TiAgAl2 [#119], neutral Ti monovacancy, pure-element reservoirs, 36-atom supercell / PET-MAD-S 1.6 (machine-learned potential) / E_f: 1.4 eV
Ir3Al4 [R-3m], neutral Al vacancy (13-fold site), 28-atom cell, Al-rich / rev-vdW-DF2 (remark: doubtful: it includes the strain energy of another functional's geometry) / E_f: 3.4 eV
La2ScZrAs4 [#10], neutral La monovacancy (site 2 of 2), supercell size: 32 atoms / r2SCAN+SOC / density of states within about 0.4 eV of the Fermi energy: 0.180 states/eV per atom
Mn3Fe3Co2Ni2 [#99] / DFT (PBEsol) (remark: doubtful) / density of states within about 0.4 eV of the Fermi energy: 1.341 states/eV per atom / spin polarisation in the vicinity of the Fermi level: 11.31 % / largest on-site spin moment: 2.222 Bohr magnetons
MgFeSn2O6 [#146], neutral Sn monovacancy (site 1 of 2), supercell size: 40 atoms / r2SCAN meta-GGA / mean outward relaxation of the nearest neighbours around the defect: 0.214 Å / max. displacement of host atoms: 0.361 Å
Au2InSn [#160], (11-20) surface plane, 4.0 Å thick layer / DFT-LDA (remark: doubtful) / density of states within about 0.2 eV of the Fermi energy: 0.442 states/eV per atom
MgCrO4 [#12], neutral O monovacancy (site 2 of 5), supercell size: 24 atoms / PBEsol+SOC / M_tot per cell: 1.998 Bohr magnetons / largest on-site spin moment: 1.810 Bohr magnetons / maximum magnitude of the site-projected orbital moment: 0.010 Bohr magnetons
stannite Cu2ZnGeS4, P on the Cu site, 1/10 substitution / r2SCAN meta-GGA / lattice parameter a: 5.254 Å / c lattice constant: 10.97 Å / average nearest-neighbor distance at the 4-coordinate dopant site: 2.394 Å / per-atom volume change ΔV/V_0: 2.160 %
CaC2-type BaO2, B on the O site, 1/16 substitution / r2SCAN meta-GGA / substitution energy: 3.0 eV
Hf2AlC MAX phase [#194], (10-10) surface plane, 8.4 Å thick layer / r2SCAN meta-GGA / density of states within about 0.2 eV of the Fermi energy: 0.486 states/eV per atom
MnNi3 [#194], Co on the Mn site, 1/6 substitution / OFR2 (remark: doubtful: it includes the strain energy of another functional's geometry) / substitution energy: 0.3 eV
YFePdSi2 [#119], (100) surface plane, 5.9 Å thick layer / DFT (PBEsol) (remark: doubtful) / surface energy: 2.1 J m-2